DFT results

Calculations on SnAg<sub>2</sub>MgS<sub>4</sub> (space group No. 111) with r2SCAN yield an electron band mass of 0.20 m_0. With PBEsol, we obtain for SnSc<sub>2</sub>Se<sub>4</sub> (space group No. 227) an electron band mass of 0.62 m_0. Calculations on Ga<sub>4</sub>BP<sub>5</sub> (space group No. 119) with PBEsol yield an electron band mass of 0.32 m_0. With r2SCAN, we obtain for HgKCsSe<sub>2</sub> (space group No. 119) an electron band mass of 0.15 m_0. With r2SCAN, we obtain for Ag2InGaO4 (space group P-3m1) an electron band mass of 0.32 m_0. Calculations on MgRbP (space group No. 129) with PBEsol yield an electron band mass of 0.18 m_0. With r2SCAN+SOC, we obtain for LiAgGa2Se4 (space group I-4) an electron band mass of 0.18 m_0. With optB86b-vdW, we obtain for Ga<sub>2</sub>NaLiS<sub>4</sub> (space group No. 82) an electron band mass of 0.33 m_0.